First-principles data

TmPdGa₅ [P4/mmm, no. 123], (112) surface
functional: r2SCAN
remark: on (112), nearest to Ga and Tm
r2SCAN H₂S* dissociation barrier: 0.35 eV
r2SCAN saddle-point energy for H₂S dissociation: -0.279 eV

CaPdPb [P-62m], (11-21) surface
functional: r2SCAN
remark: on the PdPb side of (11−21), S next to Ca, H to Pd
r2SCAN H₂S* dissociation barrier: 0.08 eV
r2SCAN saddle-point energy for H₂S dissociation: -0.483 eV

Cr₃Pd₁₃ [Amm2, no. 38], (111) surface
functional: r2SCAN
remark: on the CrPd3 side of (111), S next to Cr, H to Pd
r2SCAN H₂S* dissociation barrier: 0.00 eV
r2SCAN dissociative adsorption energy of H₂S (adjacent fragments): -2.10 eV
r2SCAN saddle-point energy for H₂S dissociation: -0.773 eV

NiPdSi2 [Pmc21], (120) surface
functional: r2SCAN
remark: on the PdSi side of (120), S next to Si, H to Ni
r2SCAN H₂S* dissociation barrier: 0.25 eV
r2SCAN saddle-point energy for H₂S dissociation: -0.263 eV
r2SCAN dissociative adsorption energy of H₂S (adjacent fragments): -1.13 eV